Computed values

NiAs-type MoN (P63/mmc)
functional: PBEsol
density of states within about 0.2 eV of the Fermi level: 0.464 states/eV per atom
mean Fermi velocity: 6.987 10⁵ m/s

PtAl2 intermetallic (Fm-3m), with the lattice vectors of PtIn2
functional: PBE
density of states within about 0.2 eV of the Fermi level: 0.473 states/eV per atom
mean Fermi velocity: 9.068 10⁵ m/s

Co2Pd intermetallic (P-6m2)
functional: PBEsol
formation energy: 0.10 eV per atom

FePt3Ni2 intermetallic (P2/m), biaxially strained by -0.8% in the (001) plane
functional: PBEsol
density of states within about 0.4 eV of the Fermi level: 1.220 states/eV per atom
spin polarisation near the Fermi level: -29.67 %
largest spin moment on one atom: 2.890 μB
energy relative to the unstrained cell: 2.602 meV/atom
mean in-plane stress, positive in tension: -3.732 GPa

LaFePtGa2 intermetallic (I-4m2)
functional: MACE-MPA-0 (machine-learned potential)
volume: 19.1 Å³ per atom

MnFe2 intermetallic (C2/m)
functional: PBEsol
remark: doubtful
density of states within about 0.4 eV of the Fermi level: 1.193 states/eV per atom
largest spin moment on one atom: 1.422 μB

lead telluride PbTe (Cmcm)
functional: HSEsol
calculated band gap: 0.99 eV
experiment: PbTe (phase not stated): band gap 0.3 eV (298 K, from conductivity slope or optical absorption edge, not stated which)

titanium sulfide TiS (P6_3/mmc), uniaxially strained by +0.5% along [0001]
functional: PBE
lattice constant a: 3.253 Å
lattice constant c: 6.496 Å
density: 4.459 g/cm³
mean distance to the nearest neighbour: 2.483 Å
shortest distance from Ti to its first shell of neighbours: 2.483 Å
longest distance from Ti to its first shell of neighbours: 2.483 Å
experiment: unstrained TiS (NiAs type, P63/mmc): a = 3.3, c = 6.44 Å (X-ray diffraction); unstrained TiS (P63/mmc): density 4.57 g/cm³ (x-ray)

K2BiNbO6 (Pmm2)
functional: r2SCAN
density: 5.722 g/cm³
mean distance to the nearest neighbour: 2.150 Å
lattice constant a: 4.083 Å
lattice constant b: 8.143 Å
lattice constant c: 4.156 Å
mean distance from the Bi site to its 6 nearest neighbours: 2.079 Å

SnGe3O8 (C2/m), biaxially strained by -1% in the (001) plane
functional: rigid-ion Morse (force field)
energy relative to the unstrained cell: 2.992 meV/atom
mean in-plane stress, positive in tension: -4.829 GPa

tungsten molybdenum telluride WMoTe4 (P-6m2), uniaxially strained by -0.8% along [1-100]
functional: PBE0@PBE
calculated band gap: 1.78 eV

HfZrMo2O8 (C222)
functional: PBE
density of states within about 0.4 eV of the Fermi level: 0.349 states/eV per atom
spin polarisation near the Fermi level: 74.19 %
largest spin moment on one atom: 1.553 μB

potassium lithium niobium selenide KLiNb2Se4 (P-3m1), uniaxially strained by +1% along [11-20]
functional: PBEsol
energy relative to the unstrained cell: 0.713 meV/atom
uniaxial stress, positive in tension: 1.149 GPa

B2NP (Cmm2), at 4 GPa
functional: r2SCAN
calculated smallest direct gap: 0.971 eV

CoNiSi2 (Pmn21)
functional: revTPSS
remark: doubtful: it includes the strain energy of another functional's geometry
formation energy: -0.60 eV per atom

PbCd5S3Se3 (Cm), +1.5% shear deformation between [100] and [010]
functional: r2SCAN
calculated smallest direct gap: 1.702 eV

Ni2GeSi (Pmm2)
functional: PET-OMat-S (machine-learned potential)
volume: 12.4 Å³ per atom

NbRuIrCo intermetallic (Pmmm)
functional: PBEsol
volume: 13.5 Å³ per atom

Fe2S3O12 (R-3), biaxially strained by +2% in the (0001) plane
functional: PBEsol
largest spin moment on one atom: 4.048 μB
energy relative to the unstrained cell: 1.552 meV/atom
mean in-plane stress, positive in tension: 1.202 GPa
experiment: Fe2S3O12 (monoclinic, P21/c): ordered moment 4.52 μB (for Fe, 4.2 K, both Fe sites constrained equal, powder neutron diffraction)

Ga2AlP3 (P3m1), +2% biaxial strain in the (0001) plane, other dimensions held
functional: CHGNet 0.3.0 (machine-learned potential)
lowest optical phonon at the zone centre (negative if imaginary): 55.76 cm⁻¹

barium bismuth tantalum oxide Ba2BiTaO6 (C2/m)
functional: PBEsol
density: 8.139 g/cm³
mean distance to the nearest neighbour: 2.160 Å
lattice constant a: 10.39 Å
lattice constant b: 6.008 Å
lattice constant c: 6.086 Å
β of the conventional cell: 125.2 °

WMoS2Se2 (Cm), biaxially strained by -1.5% in the (100) plane
functional: r²SCAN+D3(BJ)
hole mass (harmonic mean over directions): 0.871 m_e
energy relative to the unstrained cell: 7.489 meV/atom
mean in-plane stress, positive in tension: -4.131 GPa

HgSnSiO (R3m)
functional: r²SCAN+D3(BJ)
remark: doubtful: it includes the strain energy of another functional's geometry
formation energy: -0.18 eV per atom

SnGe2SiO8 (Cmmm)
functional: HSE06@PBE
calculated band gap: 3.66 eV